* rhombohedral LaAlO3, cobalt dopant on an aluminum site (Co(Al)), in its lowest form at each charge: HSE06 (remark: rough, as the host's stress is far from linear; a doubtful electronic state; not checked against measurements) pressure coefficient of the transition level's height above the valence band (+1/0) 3 meV/GPa, pressure coefficient of the transition level's depth below the conduction band (+1/0) -12 meV/GPa
* α-quartz GeO2 (space group P3121), Al on Ge's site next to N on O's site, in its lowest form at each charge: r²SCAN (remark: depends on the cell's size; its two charges lie on unlike sites or axes; not checked against measurements) pressure coefficient of the transition level's height above the valence band (+1/0) 58 meV/GPa, pressure coefficient of the transition level's depth below the conduction band (+1/0) -16 meV/GPa